compound, case, functional, remark, result
reaction Ru(dmbd)(CO)3* → Ru(dmbd)(CO)2* + CO* on Ru(0001) precovered with 3.8 NH per nm², "1.59 nm² cell, dmbd: 2,3-dimethylbutadiene", harmonic transition-state theory on rev-vdW-DF2, "this method missed its lab check on clean surfaces' barriers; may be too fast, as any rise to the separated fragments isn't counted", "base-10 logarithm of the forward reaction rate constant in s⁻¹ at 200 °C 10.4; base-10 logarithm of the forward reaction rate constant in s⁻¹ at 300 °C 10.9; base-10 logarithm of the forward reaction rate constant in s⁻¹ at 400 °C 11.3; log10 of the reactive sticking coefficient at 300 °C, neglecting site blocking by the layer 0.0"
reaction MoCp(CO)2(NO)* + O* → Mo(CO)2(NO)* + cyclo[CH(O)CHCHCHCH]* on Mo(110), -, harmonic transition-state theory on RPBE//rev-vdW-DF2, "the path may rise further; only an estimate, as no saddle converged", "log10 k_fwd (s⁻¹ per site, unit coverages) at 200 °C -36.7; log10 k_fwd (s⁻¹ per site, unit coverages) at 300 °C -27.8; log10 k_fwd (s⁻¹ per site, unit coverages) at 400 °C -21.5; log₁₀(k_−1/s⁻¹), reverse step, per site with θ = 1 for each reacting adsorbate, T = 300 °C -9.6"